RPBE on r2SCAN+rVV10 geometries predicts that one Ga atom on free-standing graphene with a divacancy whose 4 rim atoms are replaced by N (remark: the same calculation in r2SCAN+rVV10 missed its lab check) has a binding energy (at its deepest site, against the free atom, positive if bound) of 3.89 eV and an energy relative to an adatom on the pristine sheet (at its deepest site) of -3.41 eV.
r2SCAN+rVV10 gives rhodium cluster (n = 2) on a bare AlN(10-10) substrate (lowest-energy 2D structure, lying flat) a shortest Rh-Rh distance within the cluster of 2.46 Å, a shortest distance to a surface N atom of 2.01 Å, a net Bader charge on the cluster of -0.58 e, a net Hirshfeld spin moment on the cluster of 0.0 μB and an adhesion energy against the free cluster frozen in this shape (positive if bound) of 5.52 eV.
ωB97M-V//ωB97X-D3(BJ) predicts that the Re(OH)$_3$⁺ + OH⁻ channel in the electron-impact ion-pair dissociation of gas-phase Re(OH)$_4$ (remark: not checked against measurements; a ground state's spin is unsure) has a thermochemical threshold energy at 0 K of 9.24 eV.
DFT-LDA gives beryllium-doped wurtzite ZnO (8.33% of cation sites) ((0001) epitaxial film, -3% biaxial strain, alloy modeled by one Zn$_{44}$Be$_4$O$_{48}$ SQS) (remark: the same calculation in r2SCAN+rVV10 missed its lab check) an optical permittivity perpendicular to c of 4.64 and an optical permittivity along c of 4.88.